First-principles data

DFT-r2SCAN gives intermetallic ScMg$_2$Ni [Cmcm, No. 63] a density of 3.33 g/cm³, an energy above competing phases of 66 meV/atom, a cohesive energy of 3.20 eV/atom and a states at Fermi level of 0.69 per eV per atom.
DFT-r2SCAN gives nickel beryllium silicide (Ni$_2$BeSi) [P2$_1$, No. 4] a density of 6.42 g/cm³, an energy above competing phases of -22 meV/atom, a cohesive energy of 4.96 eV/atom and a states at Fermi level of 0.25 per eV per atom.
r2SCAN+rVV10 gives cesium copper vanadium selenide (Cs$_2$CuVSe$_4$) [Fddd, No. 70] a density of 4.59 g/cm³, an energy above competing phases of -16 meV/atom and a cohesive energy of 3.78 eV/atom.
DFT-r2SCAN predicts that Li$_3$Mn$_2$SiTe$_6$ [C2, No. 5] has a density of 4.25 g/cm³, a cohesive energy of 3.07 eV/atom and a states at Fermi level of 0.368 per eV per atom.
DFT-r2SCAN gives platinum indium silicide (Pt$_5$InSi) [P4/mmm, No. 123] a density of 16.56 g/cm³, a cohesive energy of 5.57 eV/atom and a states at Fermi level of 0.459 per eV per atom.
DFT-r2SCAN predicts that trirutile-type magnesium tantalate has a density of 7.81 g/cm³, an energy above competing phases of 6 meV/atom and a cohesive energy of 6.99 eV/atom.
DFT-r2SCAN predicts that intermetallic ZrAu$_2$ [I4/mmm, No. 139] (no spin) has a density of 14.33 g/cm³, a cohesive energy of 4.81 eV/atom and a states at Fermi level of 0.598 per eV per atom.
r2SCAN+rVV10 predicts that chalcopyrite copper aluminum disulfide [I$\bar{4}$2d, No. 122] has a density of 3.54 g/cm³, an energy above competing phases of -54 meV/atom and a cohesive energy of 4.47 eV/atom. Experiment gives it a density of 3.45 g/cm³.
DFT-r2SCAN gives tantalum nickel palladium telluride (TaNi$_5$PdTe$_2$) [C2/m, No. 12] a density of 9.82 g/cm³, an energy above competing phases of 25 meV/atom, a cohesive energy of 4.69 eV/atom and a states at Fermi level of 0.45 per eV per atom.
r2SCAN+D4 predicts that GeTeO$_4$ [P2$_1$/m, No. 11] has a density of 5.08 g/cm³ and an energy above competing phases of 81 meV/atom.
DFT-r2SCAN gives Cu7Se4 [I41/amd] a density of 6.89 g/cm³, an energy above competing phases of 31 meV/atom, a cohesive energy of 3.54 eV/atom and a states at Fermi level of 0.55 per eV per atom.
r2SCAN+U+rVV10 gives Sr3CuO2(O2)2 [P21/c] a density of 4.86 g/cm³ and an energy above competing phases of 27 meV/atom.
DFT-PBEsol predicts that AcZrO$_2$N [Pnma, No. 62] has a density of 8.42 g/cm³.
r2SCAN+D4 gives tantalum diselenide (TaSe$_2$) [P$\bar{6}$2c, No. 190] a density of 7.97 g/cm³, an energy above competing phases of 16 meV/atom and a states at Fermi level of 0.47 per eV per atom. Experimentally, TaSe2 (α) has a density of 8.6 g/cm³.
DFT-r2SCAN predicts that intermetallic ZrNi [Pnma, No. 62] has a density of 7.52 g/cm³, an energy above competing phases of 11 meV/atom, a cohesive energy of 5.62 eV/atom and a states at Fermi level of 0.58 per eV per atom. Measurements on ZrNi (B33 (CrB type), Cmcm) find a cohesive energy of 5.88 eV per atom.
DFT-r2SCAN gives sodium titanium vanadium oxide (NaTiVO$_4$) [Pnma, No. 62] a density of 4.28 g/cm³, an energy above competing phases of -7 meV/atom and a cohesive energy of 5.94 eV/atom.
revTPSS gives ditungsten carbide (W$_2$C) [P4/nmm, No. 129] a density of 17.39 g/cm³ and a states at Fermi level of 0.40 per eV per atom. Experimentally, W2C (phase not stated) has a density of 17.3 g/cm³.
DFT-r2SCAN predicts that intermetallic MnPd$_5$Cd$_4$ [P2/m, No. 10] has a density of 10.41 g/cm³, an energy above competing phases of 18 meV/atom, a cohesive energy of 3.26 eV/atom and a states at Fermi level of 0.23 per eV per atom.
r2SCAN+U+rVV10 predicts that magnesium molybdenum fluoride (MgMo$_3$F$_{20}$) [P$\bar{1}$, No. 2] has a density of 3.65 g/cm³ and an energy above competing phases of 54 meV/atom.
DFT-r2SCAN predicts that pyrochlore Pt$_2$In$_2$O$_7$ has a density of 9.73 g/cm³, an energy above competing phases of -113 meV/atom and a cohesive energy of 4.55 eV/atom.
r2SCAN+rVV10 predicts that bismuth aluminum oxide (Bi$_3$Al$_5$O$_{12}$) [Ia$\bar{3}$d, No. 230] has a density of 6.91 g/cm³, an energy above competing phases of 52 meV/atom and a cohesive energy of 5.61 eV/atom.
DFT-r2SCAN predicts that LiCaLaTeO$_6$ [Pc, No. 7] has a density of 5.54 g/cm³, an energy above competing phases of 6 meV/atom and a cohesive energy of 5.24 eV/atom.
r2SCAN+rVV10 gives K3Si2As3 [Cm] (no spin) a density of 2.66 g/cm³ and a cohesive energy of 3.11 eV/atom.
DFT-r2SCAN gives HfGe$_8$Si$_7$ [F$\bar{4}$3m, No. 216] a density of 4.44 g/cm³ and a cohesive energy of 4.24 eV/atom.